First-principles data

KCoO2 [P4/nmm], +2% biaxial strain in the (001) plane, other dimensions held
functional: DFT (r2SCAN)
remark: not the ground state
frequency of the lowest Γ-point optical mode (negative values denote imaginary frequencies): 98.74 cm-1

SnCa2Se2S [Imm2, #44], biaxial ε∥ = +1.5%, (001) plane
functional: DFT (PBEsol)
total (electronic + ionic) dielectric constant: 51.5

CsK2Co3Se6 [C2/m]
functional: DD-RSH-CAM
theoretical E_gap: 2.01 eV

MgGeN2 [R-3m, #166]
functional: WC
remark: doubtful: it includes the strain energy of another functional's geometry
formation energy per atom: -0.48 eV atom⁻¹

Ta2Y3La2O12 [C2/m, #12]
functional: hybrid DFT (HSE06)
remark: doubtful: a missing or small moment may come from starting with too little spin, or none
density of states within about 0.4 eV of the Fermi energy: 0.073 states/eV per atom

AlCr5 [P4/mmm, #123]
functional: DFT (r2SCAN)
remark: doubtful
net spin moment: 0.49 Bohr magnetons per atom

Nb2BaO6 [Pbam, #55]
functional: hybrid DFT (HSE06)
cell parameter a: 6.102 Å
unit-cell parameter b: 10.51 Å
lattice parameter c: 3.877 Å
ρ: 5.598 g/cm³
average nearest-neighbour interatomic distance: 1.981 Å
mean nearest-neighbour (NN) distance of barium for a coordination number of 10: 2.850 Å
experiment: Nb2BaO6 (orthorhombic): density 5.44 g/cm³ (298 K)

BeK2Cs2As2 [R-3m, #166]
functional: hybrid DFT (HSE06)
theoretical E_gap: 1.34 eV

Sn2Ca [P-3m1, #164], uniaxially strained by +1.5% along [11-20]
functional: LAK
E(ε) − E(0): 0.482 meV/atom
axial stress under uniaxial loading (tensile positive): 0.342 GPa

HgSnS2 [R-3m, #166]
functional: DFT (LDA)
remark: doubtful: it relaxed to a cell whose proportions differ from the given one's by over 8%
G_Hill: 15.26 GPa
modulus of elasticity (Hill average): 40.14 GPa
elastic stiffness coefficient c11: 96.48 GPa
elastic stiffness coefficient c12: 33.24 GPa
elastic stiffness coefficient c13: 21.67 GPa
elastic stiffness coefficient c33: 32.73 GPa

SiSn [Cm, #8], 3 GPa
functional: PET-OMAD-S (machine-learned potential)
frequency of the lowest Γ-point optical mode (negative values denote imaginary frequencies): 40.74 cm-1

GaIn3AsSb3 [Pm, #6]
functional: PET-OMat-S (machine-learned potential)
θD from elastic constants: 199.6 K